| crystal | space group | case | functional | remark | result |
|---|---|---|---|---|---|
| VWO4 | Cmmm, #65 | - | MACE-MPA-0 (machine-learned potential) | doubtful: it relaxed to a cell whose proportions differ from the given one's by over 8%; without LO-TO splitting | top optical phonon 786 cm⁻¹ |
| PbCl2 | - | two-dimensional crystal | PBE | - | calculated band gap 3.04 eV |
| In2Au | P-3m1, #164 | - | PBEsol | - | density of states at the Fermi level 0.341 states/eV per atom |
| Al2PtRh | P4/mmm, #123 | - | r2SCAN | - | volume 13.8 Å³ per atom |
| Zn5MgO6 | Cm, #8 | +3.6% uniaxial deformation along [001] | PBE | - | hole mass (harmonic mean over directions) 0.560 m_e; energy relative to the unstrained cell 5.267 meV/atom; uniaxial stress, positive in tension 4.035 GPa |
| Ca6ZrO8 | Fm-3m | - | PBEsol | - | lattice constant a 9.502 Å; density 3.559 g/cm³; mean distance to the nearest neighbour 2.251 Å |
| Al4GeO8 | C2/m | - | PBE | - | volume 10.2 Å³ per atom |
| Sn4SiGe3 | P3m1, #156 | (0001) in-plane biaxial strain of +3% | LDA | - | volume 28.2 Å³ per atom |
| Ruddlesden-Popper Ba2SnO4 | I4/mmm | +3% biaxial strain in the (110) plane | PBEsol | - | energy relative to the unstrained cell 17.25 meV/atom; mean in-plane stress, positive in tension 5.547 GPa |
| Ni4Pt | R-3m, #166 | (0001) in-plane biaxial strain of +2% | PBE | - | density of states within about 0.2 eV of the Fermi level 1.688 states/eV per atom; spin polarisation near the Fermi level -78.10 %; largest spin moment on one atom 0.735 μB; mean in-plane stress, positive in tension 7.383 GPa |
| Nb2LiNaO6 | R3, #146 | -2.4% [0001] uniaxial strain, lateral dimensions fixed | HSE06@PBE | - | calculated smallest direct gap 5.260 eV |
| SnO | - | sheet, +0.8% uniaxial strain in its plane, at right angles to a shortest lattice vector | PBEsol | - | mean distance to the nearest neighbour 2.222 Å; height between the outermost atoms 2.352 Å; shortest distance from O to its first shell of neighbours 2.222 Å; longest distance from O to its first shell of neighbours 2.229 Å; transverse strain in the plane -0.845 % |
| MoW2NbSi8 | P2/m, #10 | - | PBE | - | density of states within about 0.4 eV of the Fermi level 0.208 states/eV per atom |
| HfSnO4 | P-4m2 | - | r2SCAN | - | volume 11.2 Å³ per atom |
| Ga3LuO6 | R3, #146 | - | MACE-MPA-0+D3(BJ) (machine-learned potential) | - | energy of formation -2.50 eV per atom |
| Al3AsSe3 | R3m, #160 | - | r2SCAN | - | volume 23.4 Å³ per atom |